galena (PbS), Pt at the Pb position | HSE06 (remark: this method missed its lab check) | lowest stable charge state: -2 e
Ga₃AlP₄ in P4̄3m, Sr at the Ga position, alloy with an ordered atomic arrangement | DD-RSH-CAM (remark: this method missed its lab check) | lowest stable charge state: -1 e
InAlP₂ in P4̄m2, W at the Al position | DD-RSH-CAM | lowest stable charge state: -1 e
HfZrO4 in Cmmm, interstitial Co | HSE06 (remark: a lower state may be missing; a further charge may be stable; this method missed its lab check) | lowest stable charge state: -1 e